Calculated properties

- Mg3NiAg2In3 (P-62m): r²SCAN (remark: metallic, and in good metals electrons carry most of the heat) B/G ratio 2.40, longitudinal wave velocity 4.08 km s⁻¹, shear wave velocity 2.11 km s⁻¹, Debye-averaged speed of sound 2.36 km s⁻¹, characteristic Debye temperature Θ 264 K, minimum lattice thermal conductivity 0.65 W m-1 K-1